Calculated properties

Q: What does HISS give for Cu incorporated on the Zr sublattice (CuZr) in monoclinic zirconium(IV) oxide (spin-polarized, total moment 1 μB at charge state 0 and 0 μB at charge state -1) (remark: the spin is unsure; a lower electronic state was found; the host also self-traps holes; from an extrapolated curve; such barriers missed their lab check, and real ones can be far lower)?
A: The hole capture barrier Eb (classical, CCD, initial charge state q = -1) is 0.00 eV.

Task: estimate the DD-r2SCAN result for S on O's site in beta-Ga2O3 (C2/m) (on the O site with 3 Ga neighbours at a mean 1.91 Å, net spin 0 μB at charge +2 and 1 μB at charge +1) (remark: one charge is never the lowest (negative U)).
Answer: transition level ε(+2/+1) measured from the VBM 2.63 eV and transition level ε(+2/+1) measured down from the CBM 2.91 eV